We ran PBE0-D3(BJ) on the gas-phase reaction Sn(OiPr)4 + NH3 → Sn(NH2)(OiPr)3 + iPrOH and found that its absolute wavenumber of the transition state's imaginary normal mode is 1126 cm^-1, its d(N-H) of the breaking bond in the transition state is 1.285 angstrom, its d(Sn-O) of the breaking bond in the transition state is 2.192 angstrom, its transition-state O-H bond length (bond being formed) is 1.212 angstrom and its transition-state Sn-N bond length (bond being formed) is 2.146 angstrom.